With r²SCAN, we obtain for the RbCl₂(100) surface (space group No. 139) (4.5 Å thick film) an ionization potential of 6.60 eV.